rSCAN run on Li2CaSiO4 (I-42m), neutral Ca vacancy, 32-atom cell, from the pure elements (remark: doubtful: it includes the strain energy of another functional's geometry) finished: formation energy = 10.01 eV
HSE06@PBE run on ordered Ga₀.₈Al₀.₂As (Cm), (112̄0) slab, 8.1 Å slab finished: EA = 3.74 eV
DFT-PBE run on Hf₅C₂N₃ (C2/m), O_N (site 2 of 2), substitution level 1/9 finished: ΔE_sub = -1.57 eV
DFT-PBEsol run on Co2PBr (P-6m2), (11-20) surface, 4.8 Å film finished: magnetization M = 0.34 μB per atom
rSCAN run on Ti3Nb2Ru5 (P2/m) finished: N(E) within ~0.4 eV of EF = 0.764 states/eV per atom
DFT (LDA) run on Nb₂W₂S₇Se (P3m1), W_Nb (q = 0) (next to 6 S), 36-atom cell, μi = μi(pure element) (remark: doubtful: it includes the strain energy of another functional's geometry) finished: formation energy = 0.70 eV
DFT-PBE run on CuTe, P substituting for Te in a sheet, 25% P (remark: doubtful) finished: work function Φ = 4.63 eV
HSE06@PBE run on vacancy-ordered double perovskite Cs2PtBr6 (Fm-3m), (110) surface, 11.3 Å film finished: EA = 4.74 eV
HSE06@PBE run on Sn₃ZnO₄ (Pmm2), two-dimensional (2D) nanosheet, thickness of 2 layers finished: theoretical minimum direct energy gap = 2.186 eV
DFT-PBE run on wolframite InTaO4 (P2/c), neutral In vacancy, 24-atom cell finished: total spin moment ms of the cell = 3 Bohr magnetons, largest atomic spin magnetic moment = 0.674 Bohr magnetons
DFT-PBE run on ordered PdSi₀.₂₅Ge₀.₇₅ (P2₁/m), Au_Pd (site 2 of 4), 12.5% Au doping finished: N(E) within ~0.4 eV of EF = 0.304 states/eV per atom
DFT-PBE run on Pt₂Si₃ (P6₃/mmc) finished: V/N = 16.2 Å³/atom
MEAM (force field) run on Mn (Fm-3m), (111) surface, 14.2 Å film finished: surface energy = 1.33 J m⁻²
WC run on ordered Mg₀.₂₅Zn₀.₇₅O (Amm2), (010) slab, 11.9 Å slab (remark: doubtful: it includes the strain energy of another functional's geometry) finished: surface energy = 2.91 J m⁻²
DFT (LDA) run on Pb2Al3GaO8 (P1) (remark: doubtful) finished: me* = 1.06 m0
vdW-DF-cx run on FeNiB (Ima2), (010) slab, 10.0 Å slab (remark: doubtful: it includes the strain energy of another functional's geometry) finished: surface energy = 3.51 J m⁻²
DFT-PBE run on NaCl-type LuSe, (110) slab, 3.9 Å slab finished: N(E) within ~0.2 eV of EF = 0.981 states/eV per atom
PBE+D3(BJ) run on In₆Te₂Se₃S (Cm), two-dimensional (2D) nanosheet, thickness of 2 layers finished: cleaving energy = 0.31 J m⁻²
DFT-PBEsol run on TiPN₃ (Amm2), V_P (q = 0), 30 atoms/cell (remark: doubtful) finished: total spin moment ms of the cell = 1 Bohr magnetons, largest atomic spin magnetic moment = 0.293 Bohr magnetons
DFT-PBEsol run on ZrTiSi2 (P21/m), neutral Ti vacancy, 32-atom cell finished: N(E) within ~0.4 eV of EF = 0.447 states/eV per atom
AM05 run on corundum-type Ga₂O₃, (0001) slab, 6.7 Å slab (remark: doubtful: it includes the strain energy of another functional's geometry) finished: surface energy = 1.03 J m⁻²
DFT-PBE run on LaScBiAlO6 (R3) finished: theoretical bandgap energy = 2.46 eV
DFT-PBEsol run on MgCdZn4O6 (Pmm2), neutral Zn interstitial, 24-atom cell, from the pure elements finished: formation energy = 2.41 eV
DFT-PBE run on Zn₂Al₅ (C2/m), Sn_Zn, biaxial ε∥ = +1.5% in (001) ({311} in cubic indices), 1/10 substitution (remark: doubtful) finished: ΔE_sub = 0.50 eV